Computed values

formula, symmetry, system, method, remark, "solution energy (W-rich, Li from bulk Li) [eV]", "solution energy (Si-rich, Li from bulk Li) [eV]"
WSi₂, "I4/mmm, no. 139", "lithium incorporated on the silicon sublattice, rich limits from the elemental reference phases or the onset of spontaneous vacancy formation, neglecting secondary compound phases", optB86b-vdW on r2SCAN geometries, not checked against measurements; may not be converged with the cell's size, 0.17, 0.63